First-principles data

[CHGNet 0.3.0 (machine-learned potential)] tetragonal yttrium copper cobalt phosphide (YCuCoP₂) in I-4m2, ε_[001] = -4.5%, uniaxial: V/N = 14.4 Å³ per atom